First-principles data

Task: estimate the PET-OMat-S (machine-learned potential) result for a Si atom occupying a Ga lattice site (SiGa) in tetragonal LaRh2GaGe (space group I4mm, #107) (substituted fraction x = 1/5).
Answer: substitution energy E_sub -0.63 eV